{"compound": "amorphous InGaZnO4", "system": "Ga atom (bonded to 4 O; to 5 O without the defect; 2.31 Å from the defect) at interstitial H (charge -1; as a hydroxyl; nearest metals Ga at 2.3 Å, Ga at 2.5 Å, Zn at 2.8 Å, In at 2.9 Å and In at 3.0 Å)", "method": "r²SCAN", "remark": "such values missed their lab check; a learned potential made the glass; it may ionize in a larger cell; metals trap two of the electrons, and in HSE06 such forms are almost never as stable as charge +1; includes a lasting rearrangement of the glass", "C_Q (e²qQ/h) of ⁷¹Ga [MHz]": 19.0, "electric-field-gradient (EFG) asymmetry η": 0.64}